Computed values

We ran DD-r2SCAN on a P atom occupying a Si lattice site complexed with a N atom occupying a C lattice site in 4H-carborundum (P6₃mc, #186) (charge-state-specific ground-state geometry) (remark: not checked against measurements) and found that its lowest eigenvalue of the elastic dipole tensor in charge state 0 (positive for lattice expansion) is -4.8 eV, its P_2 (q = 0), elastic dipole tensor eigenvalue with P_1 ≤ P_2 ≤ P_3 (positive for expansion) is -3.9 eV and its highest principal component of the elastic dipole tensor, P_max (charge state 0, positive for expansion of the host) is 10.3 eV.
When gaseous Sc(OMe)⁺ (doublet, cation of: methoxoscandium) is calculated with ωB97X-D3(BJ), the d(Sc–O) is 1.800 Å.